When the gas-phase dissociative electron attachment e⁻ + B(CF3)2 → B(CF3)⁻ + CF3 is calculated with ωB97M-V//ωB97X-D3(BJ) (remark: not checked against measurements), the thermochemical threshold energy at 0 K is 2.23 eV. When I⁻ formation from gaseous TaOI₂ by electron-induced ion-pair dissociation, leaving TaOI⁺ is calculated with PBE0-D3(BJ)//ωB97X-D3(BJ) (remark: not checked against measurements), the thermochemical threshold energy at 0 K is 8.50 eV. We ran r2SCAN-D4//ωB97X-D3(BJ) on the gas-phase dissociative electron attachment e⁻ + TiHF → TiH + F⁻ (remark: not checked against measurements) and found that its thermochemical threshold energy at 0 K is 3.04 eV. When the gas-phase dissociative ionization e⁻ + W(OMe) → W + OCH3⁺ (rearranged) + 2 e⁻ is calculated with B2GP-PLYP-D3(BJ)//ωB97X-D3(BJ) (remark: not checked against measurements; includes a large, rough spin-orbit shift; a ground state's spin is unsure), the thermochemical threshold energy at 0 K is 11.41 eV.